Calculated properties

Calculations on a freestanding (001)-oriented antipolar Pbca ZrO2 thin film with a thickness of 6 cation layers (hkl with respect to a = 10.1 Å, b = 5.3 Å, c = 5.1 Å, bare surfaces, 1 Ge on Zr sites per 53 Å² supercell, dopants in the first cation layer) with PBEsol on r²SCAN+rVV10 geometries (remark: not checked against measurements) yield a Ge dissolution energy from rutile-phase GeO2, with monoclinic ZrO2 as by-product of -0.203 eV per Ge and an E_vac offset change vs. undoped film (dopant-side face − far face) of 0.28 eV.